Calculated properties

At the RPBE on rescaled PBEsol geometries level, the solute Cu on the (111) surface of Co in Fm-3m (unreconstructed, with the B step (close-packed, with a triangular microfacet), on the vicinal (332) surface with terraces 11.3 Å wide, one Cu per 7.3 Å of step, with Cu in place of a top-layer Co atom in the terrace's middle) shows a local magnetic moment on Cu of 0.1 μ_B.